Calculated properties

Sr$_2$FeO$_3$F [P4/nmm], spins ferromagnetic | DFT (PBEsol) | E$_{form}$ -2.60 eV/atom
NaO$_3$Cl [P2$_1$/m] | SevenNet-l3i5 (machine-learned potential) (remark: doubtful: it relaxed to a cell whose proportions differ from the given one's by over 8%) | E$_{form}$ -0.67 eV/atom [expt.: NaO3Cl (P213): formation enthalpy = -365.8 kJ/mol, or -0.7583 eV/atom (298 K)]
Ga6AlSb7 [R3] | r2SCAN meta-GGA (remark: doubtful: it includes the strain energy of another functional's geometry) | E$_{form}$ -0.23 eV/atom
CdZn$_2$Sn [F$\bar{4}$3m] | PET-OMat-S (machine-learned potential) | E$_{form}$ 0.16 eV/atom